Simulation summary

c-indium(III) oxide, N dopant on an O site neighboring a Ti dopant on an In site, charge +1, spin 1/2, on the In site with 6 O at a mean 2.19 Å, about C1 symmetry, nucleus: In with 5 O at 2.18 to 2.21 Å and 1 N at 2.28 Å, 2.28 Å from the atom with the most spin by r²SCAN on HSE06 geometries (remark: this charge is never the stable one) → quadrupole coupling eQVzz/h of ¹¹⁵In 157 MHz, net spin on the atom (in its Voronoi cell) -0.003 electrons
IGZO (InGaZnO$_{4}$) (P2/m, monoclinic), W dopant on an In site neighboring a vacancy on the Zn sublattice, Ga and Zn ordered in rows, charge 0, spin 1/2, on the In site with 6 O at a mean 2.19 Å, about C1 symmetry, nucleus: In with 6 O at 2.14 to 2.24 Å, 3.34 Å from the atom with the most spin by DD-PBE0 on HSE06 geometries (remark: sensitive to the k-mesh) → quadrupole coupling eQVzz/h of ¹¹⁵In 197 MHz, net spin on the atom (in its Voronoi cell) 0.011 electrons